Calculated properties

DFT (PBE) gives InGaAlP3 (space group P3m1) (-0.75% uniaxial strain along [1-100]) a cell length a of 3.978 angstrom, a lattice constant c of 9.822 angstrom, a density of 3.737 g/cm^3, a ⟨d<sub>NN</sub>⟩ of 2.405 angstrom, a shortest P–neighbor distance in the first coordination shell of 2.373 angstrom and a longest P bond length in the first coordination shell of 2.576 angstrom.
DFT (PBEsol) gives a free-standing 2D crystal of cobalt ditelluride a cell length a of 3.561 angstrom, a ⟨d<sub>NN</sub>⟩ of 2.513 angstrom and a z<sub>max</sub> − z<sub>min</sub> of the atomic positions of 2.889 angstrom.
PBE+U gives europium cobalt arsenide (EuCo<sub>5</sub>As<sub>3</sub>) (space group #63) a cell length a of 3.744 angstrom, a b-axis lattice constant of 12.04 angstrom and a lattice constant c of 11.77 angstrom.
DFT (PBEsol) gives In5PAs2Sb2 (space group Cm) (-3.6% biaxial strain in the (010) plane) a cell length a of 14.06 angstrom, a b-axis lattice constant of 4.532 angstrom, a lattice constant c of 10.37 angstrom, a density of 5.769 g/cm^3, a ⟨d<sub>NN</sub>⟩ of 2.599 angstrom and a shortest As–neighbor distance in the first coordination shell of 2.584 angstrom.